SnO2 (P42/mnm) with Ta on 3.12% of the Sn sites (8.6×10²⁰ cm⁻³), periodic array of neutral dopants, at the undoped r2SCAN lattice, no spin-orbit coupling | LAK on r2SCAN geometries (remark: the same calculation in HSE06 missed its lab check) | electron optical mass parallel to c for the rigid-band host at equal carrier concentration: 0.335 m_0 | optical effective mass for E ⊥ c (pure host, rigid bands, equal electron count): 0.409 m_0
Si3Ge (space group P-4m2) in which In replaces 6.25% of the Ge atoms (7.5×10²⁰ cm⁻³), ordered-alloy model without spin-orbit coupling, periodic arrangement of neutral dopant atoms, undoped bulk r2SCAN cell dimensions | TASK on r2SCAN geometries (remark: the same calculation in HSE06 missed its lab check) | hole optical effective mass along c from the rigid bands of the pristine host at equal carrier density: 0.314 m_0 | m*_opt ⊥ c (rigid-band model of the undoped host at the same hole density): 0.315 m_0
Ga-site-doped InGaZnO4 (R3m, Ti/(Ti + Ga) = 6.25 at.%, N_Ti = 7.7×10²⁰ cm⁻³), periodically doped crystal, Ga and Zn segregated by layer, neutral dopants, cell held at the pristine r2SCAN size and shape, no spin-orbit interaction | TASK on r2SCAN geometries (remark: the same calculation in HSE06 missed its lab check; dopant states pin the Fermi level, so the carrier count is an estimate) | electron optical mass parallel to c for the rigid-band host at equal carrier concentration: 0.401 m_0 | optical effective mass for E ⊥ c (pure host, rigid bands, equal electron count): 0.386 m_0
InGaZnO4 in the R3m structure with 25% Nb occupancy of the Ga positions (dopant density 3.1×10²¹ cm⁻³), Ga/Zn layer-ordered crystal, periodic neutral dopants on C_s sites, pristine r2SCAN cell, no SOC | HSE06 on r2SCAN geometries (remark: this method missed its lab check; another form is close in energy, and other methods may prefer it) | electron optical mass parallel to c for the rigid-band host at equal carrier concentration: 1.05 m_0 | optical effective mass for E ⊥ c (pure host, rigid bands, equal electron count): 0.532 m_0
GaN:Be (P63mc, [Be] = 1.2×10²¹ cm⁻³, 2.78% of Ga sites), periodic charge-neutral doping, pristine r2SCAN lattice constants, SOC not included | r2SCAN meta-GGA (remark: the same calculation in HSE06 missed its lab check) | hole optical effective mass along c from the rigid bands of the pristine host at equal carrier density: 1.46 m_0 | m*_opt ⊥ c (rigid-band model of the undoped host at the same hole density): 1.44 m_0
Si3Ge (space group P-4m2) in which Bi replaces 2.08% of the Ge atoms (2.5×10²⁰ cm⁻³), ordered-alloy model without spin-orbit coupling, periodic arrangement of neutral dopant atoms, undoped bulk r2SCAN cell dimensions | r2SCAN meta-GGA (remark: the same calculation in HSE06 missed its lab check) | electron optical mass parallel to c for the rigid-band host at equal carrier concentration: 0.328 m_0 | optical effective mass for E ⊥ c (pure host, rigid bands, equal electron count): 0.521 m_0
InGaZnO4 in the R3m structure with 11.1% Ge occupancy of the Zn positions (dopant density 1.4×10²¹ cm⁻³), periodically doped crystal, Ga and Zn segregated by layer, neutral dopants, cell held at the pristine r2SCAN size and shape, no spin-orbit interaction | r2SCAN meta-GGA (remark: the same calculation in HSE06 missed its lab check) | electron optical mass parallel to c for the rigid-band host at equal carrier concentration: 1.01 m_0 | optical effective mass for E ⊥ c (pure host, rigid bands, equal electron count): 0.540 m_0
tungsten-doped SnO2 (space group P42/mnm) with 4.17% of the tin substituted (1.1×10²¹ dopant atoms/cm³), periodic charge-neutral doping, pristine r2SCAN lattice constants, SOC not included | LAK on r2SCAN geometries (remark: the same calculation in HSE06 missed its lab check; dopant states pin the Fermi level, so the carrier count is an estimate) | electron optical mass parallel to c for the rigid-band host at equal carrier concentration: 0.314 m_0 | optical effective mass for E ⊥ c (pure host, rigid bands, equal electron count): 0.383 m_0
P-4m2 phase of Si3Ge with 1.5×10²¹ phosphorus atoms per cubic centimeter filling 12.5% of the germanium lattice positions, ordered-alloy model without spin-orbit coupling, periodic arrangement of neutral dopant atoms, undoped bulk r2SCAN cell dimensions | r2SCAN meta-GGA (remark: the same calculation in HSE06 missed its lab check) | electron optical mass parallel to c for the rigid-band host at equal carrier concentration: 0.491 m_0 | optical effective mass for E ⊥ c (pure host, rigid bands, equal electron count): 0.447 m_0
In-site-doped InGaZnO4 (R3m, Ti/(Ti + In) = 6.25 at.%, N_Ti = 7.7×10²⁰ cm⁻³), periodically doped crystal, Ga and Zn segregated by layer, neutral dopants, cell held at the pristine r2SCAN size and shape, no spin-orbit interaction | TASK on r2SCAN geometries (remark: the same calculation in HSE06 missed its lab check; dopant states pin the Fermi level, so the carrier count is an estimate) | electron optical mass parallel to c for the rigid-band host at equal carrier concentration: 0.383 m_0 | optical effective mass for E ⊥ c (pure host, rigid bands, equal electron count): 0.372 m_0
Hf-substituted ZnO (P63mc, Zn-site dopant fraction 2.08%, dopant density 8.8×10²⁰ cm⁻³), periodic charge-neutral doping, pristine r2SCAN lattice constants, SOC not included | TASK on r2SCAN geometries (remark: the same calculation in HSE06 missed its lab check) | electron optical mass parallel to c for the rigid-band host at equal carrier concentration: 0.491 m_0 | optical effective mass for E ⊥ c (pure host, rigid bands, equal electron count): 0.513 m_0
In-site-doped InGaZnO4 (R3m, Si/(Si + In) = 4 at.%, N_Si = 4.9×10²⁰ cm⁻³), periodically doped crystal, Ga and Zn segregated by layer, neutral dopants, cell held at the pristine r2SCAN size and shape, no spin-orbit interaction | TASK on r2SCAN geometries (remark: the same calculation in HSE06 missed its lab check) | electron optical mass parallel to c for the rigid-band host at equal carrier concentration: 0.376 m_0 | optical effective mass for E ⊥ c (pure host, rigid bands, equal electron count): 0.366 m_0
2H-WSe2 (space group P63/mmc) with Nb replacing 4.17% of the W atoms (6.7×10²⁰ cm⁻³), non-SOC calculation, bulk layered phase, ordered array of charge-neutral dopants, undoped lattice constants from r2SCAN+rVV10 | LAK on r2SCAN+rVV10 geometries (remark: the same calculation in HSE06 missed its lab check) | hole optical effective mass along c from the rigid bands of the pristine host at equal carrier density: 1.14 m_0 | m*_opt ⊥ c (rigid-band model of the undoped host at the same hole density): 0.730 m_0
InGaZnO4 in the R3m structure with 25% Hf occupancy of the Zn positions (dopant density 3.1×10²¹ cm⁻³), periodically doped crystal, Ga and Zn segregated by layer, neutral dopants, cell held at the pristine r2SCAN size and shape, no spin-orbit interaction | HSE06 on r2SCAN geometries (remark: this method missed its lab check) | electron optical mass parallel to c for the rigid-band host at equal carrier concentration: 1.05 m_0 | optical effective mass for E ⊥ c (pure host, rigid bands, equal electron count): 0.673 m_0
InGaZnO4 in the R3m structure with 2.78% F occupancy of the O positions (dopant density 1.4×10²¹ cm⁻³), crystal with Ga and Zn in separate layers, periodic array of neutral dopants, site beside 1 Ga and 3 Zn, at the undoped r2SCAN lattice, site symmetry m, no spin-orbit coupling | TASK on r2SCAN geometries (remark: the same calculation in HSE06 missed its lab check; another form is close in energy, and other methods may prefer it) | electron optical mass parallel to c for the rigid-band host at equal carrier concentration: 0.557 m_0 | optical effective mass for E ⊥ c (pure host, rigid bands, equal electron count): 0.444 m_0
Sn-substituted GaN (P63mc, Ga-site dopant fraction 2.08%, dopant density 9.2×10²⁰ cm⁻³), periodic charge-neutral doping, pristine r2SCAN lattice constants, SOC not included | TASK on r2SCAN geometries (remark: the same calculation in HSE06 missed its lab check) | electron optical mass parallel to c for the rigid-band host at equal carrier concentration: 0.374 m_0 | optical effective mass for E ⊥ c (pure host, rigid bands, equal electron count): 0.425 m_0
GaN:Ge (P63mc, [Ge] = 1.2×10²¹ cm⁻³, 2.78% of Ga sites), periodic charge-neutral doping, pristine r2SCAN lattice constants, SOC not included | LAK on r2SCAN geometries (remark: the same calculation in HSE06 missed its lab check) | electron optical mass parallel to c for the rigid-band host at equal carrier concentration: 0.427 m_0 | optical effective mass for E ⊥ c (pure host, rigid bands, equal electron count): 0.478 m_0
Si3Ge (P-4m2) with Te on 2.08% of the Si sites (7.5×10²⁰ cm⁻³), ordered alloy, periodic array of neutral dopants, site beside 2 Si and 2 Ge, at the undoped r2SCAN lattice, site symmetry mm2, no spin-orbit coupling | r2SCAN meta-GGA (remark: the same calculation in HSE06 missed its lab check; another form is close in energy, and other methods may prefer it) | electron optical mass parallel to c for the rigid-band host at equal carrier concentration: 0.491 m_0 | optical effective mass for E ⊥ c (pure host, rigid bands, equal electron count): 0.447 m_0
Ga-substituted Si3Ge (P-4m2, 4.17% of the Si sublattice, dopant concentration 1.5×10²¹ cm⁻³), ordered alloy, periodic array of neutral dopants, site beside 2 Si and 2 Ge, at the undoped r2SCAN lattice, site symmetry mm2, no spin-orbit coupling | HSE06 on r2SCAN geometries (remark: this method missed its lab check; another form is close in energy, and other methods may prefer it) | hole optical effective mass along c from the rigid bands of the pristine host at equal carrier density: 0.374 m_0 | m*_opt ⊥ c (rigid-band model of the undoped host at the same hole density): 0.375 m_0
GaN (P63mc) with Cd on 2.08% of the Ga sites (9.2×10²⁰ cm⁻³), periodic array of neutral dopants, at the undoped r2SCAN lattice, no spin-orbit coupling | r2SCAN meta-GGA (remark: the same calculation in HSE06 missed its lab check) | hole optical effective mass along c from the rigid bands of the pristine host at equal carrier density: 1.48 m_0 | m*_opt ⊥ c (rigid-band model of the undoped host at the same hole density): 1.44 m_0
ZnO (P63mc) with Nb on 6.25% of the Zn sites (2.6×10²¹ cm⁻³), periodic array of neutral dopants, at the undoped r2SCAN lattice, no spin-orbit coupling | HSE06 on r2SCAN geometries (remark: this method missed its lab check) | electron optical mass parallel to c for the rigid-band host at equal carrier concentration: 0.538 m_0 | optical effective mass for E ⊥ c (pure host, rigid bands, equal electron count): 0.557 m_0
ZnO:B (P63mc, [B] = 1.2×10²¹ cm⁻³, 2.78% of Zn sites), periodic charge-neutral doping, pristine r2SCAN lattice constants, SOC not included | TASK on r2SCAN geometries (remark: the same calculation in HSE06 missed its lab check) | electron optical mass parallel to c for the rigid-band host at equal carrier concentration: 0.447 m_0 | optical effective mass for E ⊥ c (pure host, rigid bands, equal electron count): 0.467 m_0
GaN:Mg (P63mc, [Mg] = 1.2×10²¹ cm⁻³, 2.78% of Ga sites), periodic charge-neutral doping, pristine r2SCAN lattice constants, SOC not included | r2SCAN meta-GGA (remark: the same calculation in HSE06 missed its lab check) | hole optical effective mass along c from the rigid bands of the pristine host at equal carrier density: 1.46 m_0 | m*_opt ⊥ c (rigid-band model of the undoped host at the same hole density): 1.44 m_0
Te-substituted Si3Ge (P-4m2, 4.17% of the Si sublattice, dopant concentration 1.5×10²¹ cm⁻³), ordered alloy, periodic array of neutral dopants, site beside 2 Si and 2 Ge, at the undoped r2SCAN lattice, site symmetry mm2, no spin-orbit coupling | HSE06 on r2SCAN geometries (remark: this method missed its lab check; another form is close in energy, and other methods may prefer it) | electron optical mass parallel to c for the rigid-band host at equal carrier concentration: 0.479 m_0 | optical effective mass for E ⊥ c (pure host, rigid bands, equal electron count): 0.414 m_0